DFT results

formula  symmetry  case  theory  result
Ti$_3$O$_4$(TeO$_3$)$_2$  P$\bar{1}$  -  DFT-HSE06  high-frequency relative permittivity 5.19; frequency of the softest optical mode at the Brillouin-zone center 47 1/cm; highest zone-centre phonon wavenumber with the longitudinal-optical (LO) correction 904 1/cm
CuAu-type ZrHg  -  -  DFT-PBEsol  crystallographic density D$_x$ 11.84 g/cc; energy above the lowest-energy combination of other phases -61 meV per atom; density of states at the Fermi level 0.98 per eV per atom
LaCuO$_3$  Ibca  (010) face  r2SCAN+U  surface energy σ 0.96 J/m²
Ca8Mg2NiPt  P422  -  DFT-r2SCAN  ratio of the second-largest to the largest principal plasma energy 0.90; flat-surface solar absorptance 28 %; luminous transmittance in daylight (10 nm film) 55 %; quasi-static Q$_{LSPR}$ (−ε$_1$/ε$_2$) at 633 nm 1.45; optical reflectivity at a wavelength of 633 nm 72 %; reflectance contrast between polarisations at 633 nm 9 points